Calculated properties

At the r²SCAN+rVV10 level, the Mo(110)/ζ-Fe2N-structured V2C(110) interface shows a reversible work per unit area to separate the interface into two free surfaces of 4.65 J m⁻², a min(W_sep, 2γ_metal) of 4.65 J m⁻², an angle of contact of 67.6 deg and a metal–substrate distance of 1.82 Å.

At the r²SCAN+rVV10 level, MgF2(100)/CaF2(110) shows a work per unit area to separate the interface into two free surfaces of 0.597 J m⁻², a d_min (film–substrate) of 1.95 Å and an interface dipole of 3.15 eV.

According to r²SCAN+rVV10 with HSE06 band edges, Im-3m Nb(110) on Fm-3m NaCl(100) (remark: this method failed a lab check: a barrier's change between two metals on one substrate) has an electron injection barrier of 1.75 eV and a hole injection barrier of 4.93 eV.

According to HSE06+SOC, the GaAsSb (Sb content 75%)/InAlP (In content 31.25%) interface (substrate: In0.3125Ga0.6875As(001)) has a conduction band offset Ec(In0.3125Al0.6875P) − Ec(GaAs0.25Sb0.75) of -0.237 eV, a valence band offset Ev(GaAs0.25Sb0.75) − Ev(In0.3125Al0.6875P) of 1.37 eV, a calculated energy gap of GaAs0.25Sb0.75 of 0.692 eV and a calculated energy gap of In0.3125Al0.6875P of 1.83 eV.

According to r²SCAN+rVV10 with HSE06 band edges, SiC(111)B (F-43m)/Be2C(111) has a valence band offset Ev(SiC) − Ev(Be2C) of -2.03 eV and a conduction band offset Ec(SiC) − Ec(Be2C) of -1.72 eV.

At the r²SCAN+rVV10 with HSE06 band edges level, TiC(100) on Cu2ZnSiTe4(001) (remark: this method failed a lab check: a barrier's change between two metals on one substrate) shows an electron injection barrier of 0.658 eV and a hole injection barrier of 0.220 eV.

At the r²SCAN+rVV10 with HSE06 band edges level, CoSi2(110) on CaS(100) (remark: this method failed a lab check: a barrier's change between two metals on one substrate) shows an electron injection barrier of 1.39 eV and a hole injection barrier of 2.00 eV.

At the r2SCAN level, the YSi/InAlP2(110) interface shows an energy per unit interface area of -0.679 J m⁻².

At the r²SCAN+rVV10 level, Fm-3m DyH2(110) on F-43m ZnS(110) shows a d_min (film–substrate) of 2.69 Å and an interface dipole of -2.43 eV.

At the r²SCAN+rVV10 with HSE06 band edges level, CaSO4(010)/KAlF4(001) shows a valence band offset Ev(CaSO4) − Ev(KAlF4) of -0.306 eV and a conduction band offset Ec(CaSO4) − Ec(KAlF4) of -1.79 eV.

According to r²SCAN+rVV10, V2AlC(0001)/TaO2(100) has a work per unit area to separate the interface into two free surfaces of 3.93 J m⁻², a d_min (film–substrate) of 2.06 Å and a contact potential difference Φ(V2AlC) − Φ(TaO2) of 0.609 eV.

At the r²SCAN+rVV10 with HSE06 band edges level, LiF(100)/La4Ti3O12(10-14) shows a valence band offset Ev(LiF) − Ev(La4Ti3O12) of -3.28 eV and a conduction band offset Ec(LiF) − Ec(La4Ti3O12) of 4.07 eV.

At the r²SCAN+rVV10 level, Cmcm Al2TiO5(010) on Pnma SrGd2O4(001) shows a work per unit area to separate the interface into two free surfaces of 2.00 J m⁻², a d_min (film–substrate) of 1.81 Å and an interface dipole of 2.14 eV.

At the r²SCAN+rVV10 level, Cs(111)/B(10-11) shows a d_min (film–substrate) of 3.12 Å.

According to r2SCAN, tetragonal Rb3LiGe9 (P4) has a density ρ of 3.35 g/cc, a signed distance to the hull of all other phases (positive above) of 79 meV/atom and an atomisation energy per atom of 3.11 eV per atom.

According to r²SCAN+rVV10, GdVO4(110)/PbSe(100) has a work per unit area to separate the interface into two free surfaces of 0.355 J m⁻², a d_min (film–substrate) of 2.59 Å and an interface dipole of 0.223 eV.